First-principles data

| Compound | Case | Theory | Remark | Result |
|---|---|---|---|---|
| single gas-phase pair of neutral Cl and V atoms | lowest-energy state found, separate α and β spatial orbitals | scalar-relativistic LDA | unlike r2SCAN's | number of spin-up minus spin-down electrons with the atoms 0.9 Å apart 2; number of spin-up minus spin-down electrons with the atoms 1.1 Å apart 4; number of spin-up minus spin-down electrons with the atoms 1.2 Å apart 2; number of spin-up minus spin-down electrons with the atoms 1.3 Å apart 2; number of spin-up minus spin-down electrons with the atoms 1.4 Å apart 2; number of spin-up minus spin-down electrons with the atoms 1.5 Å apart 2 |
| an isolated pair of neutral P and W atoms | lowest electronic state found, spin-unrestricted | scalar-relativistic MP2 | unlike r2SCAN's | number of spin-up minus spin-down electrons with the atoms 1.3 Å apart 3 |